First-principles data

Crystal & System & Theory & Remark & Shortest Cl_ads–Ru_surf bond distance [angstrom] \\
\hline
SiMe3Cl adsorbed on bare Ru(10-10) & coverage 1.09 per nm², intact & vdW-DF2 & at best metastable, as a reacted form is lower in r2SCAN+rVV10 & 2.71 \\